First-principles data

With r²SCAN, we obtain for Sr substituting for Ba (12-fold site) in Ba3Mg2Cu2Sb4 [P-3m1] (1 in 12) a unit-cell parameter a of 4.675 Å, a c-axis lattice parameter of 17.67 Å, an average bond length at the dopant site (12 nearest neighbors) of 3.542 Å and an atomic volume change ΔΩ/Ω0 of -0.715 %.